Computed values

Compound; Symmetry; Theory; Result
SnAgSc; P-62m, #189; DFT-r2SCAN; resistivity times mean free path along worst axis 91.4 ×10⁻¹⁶ Ω m²
PdMoTa6; I4/mmm, #139; DFT-r2SCAN; resistivity times mean free path along worst axis 19.1 ×10⁻¹⁶ Ω m²
LiSrPdAs2; I-4m2; DFT-r2SCAN; resistivity times mean free path along worst axis 21.2 ×10⁻¹⁶ Ω m²
Al2ZnAg; R-3m, #166; DFT-r2SCAN; resistivity times mean free path along worst axis 16.9 ×10⁻¹⁶ Ω m²
Al3Sr2Ge; Pmm2, #25; DFT-r2SCAN; resistivity times mean free path along worst axis 35.4 ×10⁻¹⁶ Ω m²
IrCoSrB2; I-4m2, #119; DFT-r2SCAN; resistivity times mean free path along worst axis 67.8 ×10⁻¹⁶ Ω m²
Sc8GaC4; I4/m; DFT-r2SCAN; "resistivity times mean free path along worst axis 55.4 ×10⁻¹⁶ Ω m²; spin polarisation of current 4 %"
SnAgLa6; I4/mmm, #139; DFT-r2SCAN; resistivity times mean free path along worst axis 34.7 ×10⁻¹⁶ Ω m²
SrCaGa4; Imm2; DFT-r2SCAN; resistivity times mean free path along worst axis 55.4 ×10⁻¹⁶ Ω m²
Bi2FePd3O8; P-1; r2SCAN+U; "resistivity times mean free path along worst axis 164 ×10⁻¹⁶ Ω m²; spin polarisation of current -13 %"
TlPt5Si; P4/mmm, #123; DFT-r2SCAN; resistivity times mean free path along worst axis 17.5 ×10⁻¹⁶ Ω m²
Ti6O7; P-1, #2; r2SCAN+U; resistivity times mean free path along worst axis 218 ×10⁻¹⁶ Ω m²